Simulation summary

We ran PBEsol+SOC on PbTi2HfO6 (space group Fm-3m) (under 8 GPa) and found that its largest orbital moment on one atom, in size is 0.148 μB.